Computed values

DFT (r2SCAN) predicts that YPdAuGe₂ in I4̄m2 has a magnetic moment per atom of 0.00 μ_B/atom.
hybrid DFT (HSE06) gives LiGaH₄ in Cc a calculated Eg of 6.49 eV.
DFT (r2SCAN) gives Y₄RhC₂O in P6₃/mmc a magnetic moment per atom of 0.00 μ_B/atom.
r2SCAN+rVV10 gives KTiF₄ in P4/mmm a calculated min. direct gap of 0.92 eV.
r2SCAN+U+rVV10 predicts that Fe₂OCl₄·4H₂O in P4̄2m has a formation enthalpy of -1.11 eV/atom.
DFT (r2SCAN) gives TaMoO₄ in P2/c a cell volume per atom of 11.7 Å3/atom.
HSE06+D3 gives Nb₄O₅I₁₀ in C2 a calculated Eg of 1.41 eV.
r2SCAN+rVV10 predicts that Yb₂Mg(BO₃)₂ in R3̄m has a magnetic moment per atom of 0.00 μ_B/atom.
r2SCAN+rVV10 gives CsGeBi in P63mc a formation enthalpy of -0.25 eV/atom.
evGW0 predicts that BiIrSe in Pca2₁ has a calculated Eg of 0.94 eV.
DFT-PBE gives NbBeBO in Cm a cell volume per atom of 10.4 Å3/atom.
DFT-PBE gives CeScCSe in P6₃mc a largest site-resolved magnetic moment of 0.46 μB, a spontaneous magnetization of 0.10 T, an abs(P(EF)) of 27 % and a ferromagnetic stabilization energy relative to the lowest competing magnetic order of 3 meV per magnetic atom.